Computed values

TaLaGe(100) in P4/nmm, no. 129 (film thickness 10.1 Å) was studied in HSEsol, where its electronic DOS in a window of about ±0.2 eV centered on the Fermi energy equals 0.690 states/eV per atom.